Computed values

## Ta4CSb2P (space group P-3m1)
DFT (PBEsol) results
formation enthalpy: -0.32 eV atom⁻¹

## rhombohedral CdSiO3 (space group R-3, #148)
DFT (PBEsol) results
formation enthalpy: -2.09 eV atom⁻¹
expt.: CdSiO3 (monoclinic, P21/c): formation enthalpy = -1189 kJ/mol, or -2.465 eV/atom (298 K)

## hexagonal BaPdTe (space group P-6m2, #187)
r2SCAN meta-GGA results
formation enthalpy: -1.36 eV atom⁻¹

## orthorhombic Cu2CdSiTe2S2 (space group Fmm2, #42)
DFT-LDA results
remark: doubtful: it includes the strain energy of another functional's geometry
formation enthalpy: -0.28 eV atom⁻¹

## triclinic BaPtSe6 (space group P-1, #2)
r2SCAN meta-GGA results
formation enthalpy: -0.64 eV atom⁻¹

## orthorhombic CrB4 (space group Immm, #71)
RPA@r2SCAN results
formation enthalpy: -0.25 eV atom⁻¹

## trigonal YCuSSe (space group P3m1, #156)
rSCAN results
remark: doubtful: it includes the strain energy of another functional's geometry
formation enthalpy: -1.53 eV atom⁻¹

## rhombohedral Y2InN (space group R-3m, #166)
AM05 results
remark: doubtful: it includes the strain energy of another functional's geometry
formation enthalpy: -1.08 eV atom⁻¹

## trigonal ZrSnS3Te (space group P3m1, #156)
HSE06+D3(BJ) results
formation enthalpy: -1.06 eV atom⁻¹

## orthorhombic MoBiAs (space group Cmc21, #36)
vdW-DF3-opt2 results
remark: doubtful: it includes the strain energy of another functional's geometry
formation enthalpy: 0.22 eV atom⁻¹

## orthorhombic Pt4ZnCuAl2 (space group Cmmm, #65)
N12 results
formation enthalpy: -0.76 eV atom⁻¹

## Sr2Pd (space group Fm-3m)
HSE06 hybrid DFT results
remark: doubtful: it includes the strain energy of another functional's geometry
formation enthalpy: -0.47 eV atom⁻¹